PBEsol gives ordered Ba₀.₅Sr₀.₅CaSi₀.₇₅Ge₀.₂₅ [I4mm] a lowest q = 0 optical phonon frequency ν_opt (minus sign if imaginary) of 43.09 cm-1.

HSE06 predicts that Co₃RuY₂ [R3̄m] (remark: without LO-TO splitting) has a top zone-centre optical mode of 252 cm-1.